First-principles data

Hg2SeS (No. 8); N12-SX (remark: doubtful: it includes the strain energy of another functional's geometry); alloy formation enthalpy from the P63mc parent compounds HgSe and HgS 8.388 meV/atom
Hg4Se3S (No. 8); DFT-LDA (remark: doubtful: it includes the strain energy of another functional's geometry); alloy formation enthalpy from the P63mc parent compounds HgSe and HgS 4.329 meV/atom